formula, space group, system, theory, result, expt.
TaInSeS, Pmm2, 3 + 3 superlattice, GGA-PBEsol, D_calc 7.758 g cm⁻³; average distance from each atom to its closest neighbor 2.596 Å; lattice constant a 9.029 Å; cell length b 10.04 Å; c 5.764 Å; average distance from S to its 3 nearest neighbors 2.457 Å, -
In3Ga3P5As, "Cm, monoclinic", 1 + 1 superlattice, GGA-PBEsol, D_calc 4.692 g cm⁻³; average distance from each atom to its closest neighbor 2.408 Å; lattice constant a 6.969 Å; cell length b 12.07 Å; c 6.987 Å; lattice parameter β (conventional cell) 109.4 °, -
Ta2CN, "Pmm2, orthorhombic", -, GGA-PBE, D_calc 14.34 g cm⁻³; average distance from each atom to its closest neighbor 2.242 Å; lattice constant a 2.881 Å; cell length b 3.004 Å; c 5.192 Å; average distance from Ta to its 6 nearest neighbors 2.253 Å, -
Al2SbAs, "P-4m2, tetragonal", 3 + 3 superlattice, GGA-PBE, D_calc 3.890 g cm⁻³; average distance from each atom to its closest neighbor 2.580 Å; lattice constant a 4.236 Å; c 17.89 Å; average distance from As to its 4 nearest neighbors 2.523 Å; average distance from Sb to its 4 nearest neighbors 2.660 Å, -
Ti2Zr2SiGe, "Amm2, orthorhombic", 1 + 1 superlattice, GGA-PBEsol, D_calc 5.963 g cm⁻³; average distance from each atom to its closest neighbor 2.632 Å; lattice constant a 5.571 Å; cell length b 3.808 Å; c 9.948 Å; average distance from Ge to its 9 nearest neighbors 2.754 Å, -
GaAlAsP, "R3m, rhombohedral", 2 + 2 superlattice, GGA-PBE, D_calc 3.786 g cm⁻³; average distance from each atom to its closest neighbor 2.419 Å; lattice constant a 3.976 Å; c 38.94 Å; average distance from As to its 4 nearest neighbors 2.461 Å; average distance from P to its 4 nearest neighbors 2.409 Å, -
Ta2Ti2Si3Ge, Pmm2, 2 + 2 superlattice, GGA-PBEsol, D_calc 8.411 g cm⁻³; average distance from each atom to its closest neighbor 2.555 Å; lattice constant a 4.546 Å; cell length b 7.472 Å; c 7.144 Å; average distance from Ti to its 12 nearest neighbors 2.797 Å, -
Ta3Nb3As2P4, Imm2, 1 + 1 superlattice, GGA-PBE, D_calc 9.180 g cm⁻³; average distance from each atom to its closest neighbor 2.545 Å; lattice constant a 3.386 Å; cell length b 10.14 Å; c 11.54 Å; average distance from Nb to its 6 nearest neighbors 2.573 Å, -
hexagonal lutetia, -, -, GGA-PBE, D_calc 10.42 g cm⁻³; average distance from each atom to its closest neighbor 2.217 Å; lattice constant a 3.564 Å; c 5.763 Å; average distance from Lu to its 7 nearest neighbors 2.321 Å, Lu2O3 (Ia-3): density = 9.4 g/cm³ (powder)
MnNi3Al2Zn2, "P4/mmm, tetragonal", 4 + 4 superlattice, GGA-PBEsol, D_calc 7.252 g cm⁻³; average distance from each atom to its closest neighbor 2.477 Å; lattice constant a 2.789 Å; c 24.47 Å; average distance from Al to its 8 nearest neighbors 2.490 Å; average distance from Zn to its 8 nearest neighbors 2.503 Å, -
Sn (tin), "P63/mmc, hexagonal", -, r²SCAN, D_calc 7.227 g cm⁻³; average distance from each atom to its closest neighbor 3.376 Å; lattice constant a 3.382 Å; c 11.02 Å; average distance from Sn to its 12 nearest neighbors 3.379 Å, "Sn (β (white), I41/amd): density = 7290 kg/m³ (293 K)"
ZnSiO3, C2/m, -, GGA-PBE, D_calc 4.785 g cm⁻³; average distance from each atom to its closest neighbor 1.775 Å; lattice constant a 12.30 Å; cell length b 2.853 Å; c 5.816 Å; lattice parameter β (conventional cell) 105.7 °, "ZnSiO3 (ilmenite, R-3): density = 5.253 g/cm³ (X-ray density, powder X-ray diffraction)"